Simulation summary

When an O atom (bonded to 2 In and 1 Ga; 2.89 Å from the defect) at interstitial H (charge -1; as H on metal; nearest metals Zn at 1.6 Å, Zn at 1.7 Å, Ga at 2.7 Å, Zn at 3.1 Å and In at 3.1 Å) in low-density a-InGaZnO4 (ρ = 5.24 g/cm³) is calculated with LAK on r²SCAN geometries (remark: such values missed their lab check; a learned potential made the glass; usually not the lowest form at this charge), the ¹⁷O NMR quadrupolar coupling parameter C_Q is 5.19 MHz. When the etch step (*Si)3Si• + SF4(g) → (*Si)3SiF + SF3(g) (the dangling bond taking F from SF4) on (111)-oriented silicon in which every top surface atom carries one H atom (1.15 nm² supercell) is calculated with r²SCAN+rVV10 (remark: not checked against measurements; a structure isn't fully relaxed), the reaction energy from separated reactants to separated products is -1.74 eV and the E_des of the gaseous product is 0.24 eV. When the initial uptake of (cyclopentadienyl)tris(dimethylamido)hafnium after the inhibitor hexafluoroacetylacetone (enol) (100 Pa; a full layer wherever it stays) on clean W(110) vs. amorphous SiO2 with 4.1 OH/nm² (precursor partial pressure 10 Pa) is calculated with transition-state theory on r²SCAN+rVV10 (no better than guessing on published processes) (remark: this method missed its lab check on sticking probabilities; first steps on ideal surfaces, not a film's selectivity; one patch of a glass that a learned potential made; the slab has a lower form; this approach missed its lab check on selectivity; uptake on W(110) is rough), the log10 of the uptake rate ratio of W(110) to SiO2 at 150 °C is -3.1, the log10 of the uptake rate ratio of W(110) to SiO2 at 250 °C is -4.6 and the log10 of the uptake rate ratio of W(110) to SiO2 at 350 °C is -5.6. When phosphorus replacing silicon in β-Si3N4 [P63/m] (energetically preferred configuration in each charge state) is calculated with DD-r²SCAN (remark: not checked against measurements), the algebraically smallest eigenvalue of Pij, the elastic dipole tensor, in the +1 charge state with EF at the valence-band edge (positive if the crystal expands) is -6.7 eV, the elastic dipole P_mid (intermediate eigenvalue, positive for outward expansion of the crystal), charge +1, EF = VBM is -5.2 eV and the highest principal component of the elastic dipole tensor, P_max (charge state +1, Fermi level at the valence band maximum, positive for expansion of the host) is -3.7 eV. We ran LDA on r²SCAN geometries on slip by 1/3[1-100] on (0001) in InAs [P63mc] (in the glide set) (remark: not checked against measurements) and found that its unstable stacking fault energy γ_usf with relaxation only normal to the slip plane is 1080 mJ/m² and its generalized stacking fault energy (GSFE) at the end of the slip path, relaxed only normal to the fault plane is -16.4 mJ/m². We ran r²SCAN+rVV10 on the reaction AsH3(g) → AsH2* + H* (dissociative adsorption; AsH2 goes to the Ge atom and H to the Sn atom) at the two atoms of one dimer (bare Ge and bare Sn) on clean (001) surface of germanium with 2×1 periodicity (surface cell area 2.56 nm²) and found that its As–Ge distance for the bond formed in the reaction, in the product is 2.45 Å and its H–Sn distance for the bond formed in the reaction, in the product is 1.72 Å. When F trapped at a vacancy in Ru [P63/mmc] (vacancies in equilibrium, under 1 bar each of HF and H2, if no compound forms) is calculated with RPBE on rescaled r²SCAN geometries (remark: not checked against measurements), the log10 of the fluorine solubility (atoms per host atom) at 100 °C is -67.7, the log10 of the fluorine solubility (atoms per host atom) at 400 °C is -39.3 and the log10 of the fluorine solubility (atoms per host atom) at 800 °C is -26.1. When the reaction SiMe3(NMe2) → C5H14NSi* + H* (by C-H scission; SiMe3(NMe2) = (dimethylamino)trimethylsilane) on bare TiSi2 (C54) (001) (in-plane cell area 1.57 nm², pressure of the gas 10 Pa) is calculated with transition-state theory on optB88-vdW//r²SCAN+rVV10 (remark: r2SCAN+rVV10 missed its lab check on sticking probabilities; the slab has a lower form), the log10 of the reaction probability per impingement at T = 250 °C is -3.9. When the oxidation of the Si–Ge bond in SiGe (modeled by the cluster SiH2(GeH3)-GeH3) by H2O2 combined with HF in aqueous solution (3 extra waters included explicitly, relative to the preassociated etchant at 1 M, single-step oxidation path) is calculated with PBE0-D3(BJ)/SMD//B3LYP-D4 (remark: this method missed its lab check), the Gibbs free energy of the reactant complex relative to the separated reactants at 25 °C is 24.4 kJ mol⁻¹, the Gibbs energy of the transition state relative to the separated reactants (Si-O forms, Ge-O forms, Si-Ge breaks, O-O breaks and 4 H transfers, 25 °C) is 113.7 kJ/mol and the free energy of the product complex with respect to the isolated reactants at 25 °C is -387.1 kJ mol⁻¹. When an S vacancy near the a-SiO2/monolayer-MoS2 interface (monolayer MoS2 side of interface 2, 1.5 Å in, site with 3 Mo neighbours) is calculated with HSE06+D3(BJ) (remark: one site in one model; one charge is only metastable; the defect moves or rebonds away from this site; includes a wider rearrangement of the stack; not converged with the cell's size; this method missed its lab check), the vertical level above valence band of monolayer MoS2 (charge +2 to +1) is 0.27 eV, the E_rel (q: +2 → +1, after the vertical transition) is 0.41 eV and the mass-weighted atomic displacement on charge capture or emission, ΔQ (+2/+1) is 29.2 amu^½ Å. When wurtzite GaN with Zn on 4.17% of the cation sites and Ta on 2.08% of the cation sites (stress-free, one quasi-random Ga45Zn2TaN48 cell, lowest unconstrained path found for polarization reversal in 48 formula units) is calculated with DFT-LDA (remark: not checked against measurements), the polarization switching barrier is 117.0 meV per formula unit. We ran r²SCAN on a regular Ge-Ge bond near the nitrogen-incorporated GeO2/Ge(001) interface (1.1 Å into the Ge from interface 2, total charge 0, reaction: among the atoms of Ge-Ge + H2O, a step that breaks Ge-Ge and O-H and forms Ge-H and Ge-H) (remark: one path at one site in one model; a more direct path may be much lower; not checked against measurements) and found that its forward activation energy is 2.10 eV and its reverse barrier is 1.18 eV.